Calculated properties

non-crystalline InGaZnO4 formed by cooling at 270 kelvin per picosecond, O atom (bonded to 3 Ga; 1.98 Å from the defect) at interstitial H (charge -1; as a hydroxyl; nearest metals Ga at 2.5 Å, Zn at 2.6 Å, Ga at 2.6 Å, In at 2.8 Å and Ga at 3.0 Å); r2SCAN (remark: such values missed their lab check; a learned potential made the glass; metals trap two of the electrons, and in HSE06 such forms are almost never as stable as charge +1; includes a lasting rearrangement of the glass); ¹⁷O quadrupole coupling C_Q (eQV_zz/h): 4.63 MHz; asymmetry parameter of the nuclear quadrupole interaction: 0.15